We ran DFT-r2SCAN on CaCr2O6 [#12] and found that its maximum atom-resolved spin moment is 1.081 μ_B.

When a thin film exposing the (100) face of HfRhPtIn (about 8 Å thick, with Ga for the outermost In) is calculated with DFT-r2SCAN, the WF is 4.28 eV.